Computed values

With DFT-HSE06, we obtain for vanadium on the silicon site paired with phosphorus on the carbon site in 4H-silicon carbide (4H polytype, charge +1, spin 1/2, on the quasi-cubic site of C and the quasi-cubic site of Si, about Cs symmetry, nucleus: Si with 4 C at 1.86 to 1.89 Å, 3.22 Å from the atom with the most spin, mean of 2 alike) (remark: the isotropic part lacks core polarization) a principal ²⁹Si hyperfine value (smallest in size) of -7.49 MHz, a principal ²⁹Si hyperfine value (middle in size) of -8.08 MHz and a principal ²⁹Si hyperfine value (largest in size) of -10.4 MHz.